Compound & Symmetry & Theory & Atomic volume [Å^3/atom] \\
\hline
BiSbTe3 & P3m1 & r2SCAN+D3(BJ) & 34 \\